DFT results

| compound | symmetry | functional | bulk modulus B [GPa] |
|---|---|---|---|
| TaMn6Al3As3 | P-6m2 | PET-OMat-S (machine-learned potential) | 127 |